We ran GGA-PBEsol on neutral Ca_Hg in HgCa (space group Cmmm, no. 65) ((110)-oriented, in-plane biaxial strain of +1%, supercell size 32 atoms) and found that its average displacement of first-nearest-neighbor atoms away from the defect site is 0.188 Å and its maximum host-atom displacement is 0.192 Å.
When a neutral Zr vacancy in ZrTiO4 (space group I-4m2) (under +1.6% of biaxial strain in the (001) plane, 30-atom cell) is calculated with GGA-PBE, the average displacement of first-nearest-neighbor atoms away from the defect site is 0.174 Å and the maximum host-atom displacement is 0.392 Å.
When neutral V_Y (next to 6 Te) in YTeF (space group R3̄m, no. 166) (24-atom simulation cell) is calculated with GGA-PBEsol, the average displacement of first-nearest-neighbor atoms away from the defect site is -0.133 Å and the maximum host-atom displacement is 0.145 Å.
We ran GGA-PBEsol on neutral V_In in AuCu3-type In₃Y (space group Pm3̄m, no. 221) (32-atom simulation cell) and found that its average displacement of first-nearest-neighbor atoms away from the defect site is -0.050 Å and its maximum host-atom displacement is 0.096 Å.
When a neutral Ta-on-Pb antisite in TaPbS2 (space group P63/mmc) (32-atom cell) is calculated with GGA-PBEsol, the average displacement of first-nearest-neighbor atoms away from the defect site is -0.338 Å and the maximum host-atom displacement is 0.338 Å.
We ran LDA on neutral V_Ag in AgLi₃ (space group Fm3̄m, no. 225) (32-atom simulation cell) and found that its average displacement of first-nearest-neighbor atoms away from the defect site is -0.047 Å and its maximum host-atom displacement is 0.189 Å.
We ran PBE+D3(BJ) on neutral Se_W (next to 3 S and 3 Se) in WSeS (space group P6̄m2, no. 187) (36-atom simulation cell) and found that its average displacement of first-nearest-neighbor atoms away from the defect site is 0.119 Å and its maximum host-atom displacement is 0.195 Å.
We ran GGA-PBEsol on neutral V_Al (site 2 of 3) in Al₃In₃P₅As (space group P3m1, no. 156) (36-atom simulation cell) and found that its average displacement of first-nearest-neighbor atoms away from the defect site is -0.053 Å and its maximum host-atom displacement is 0.497 Å.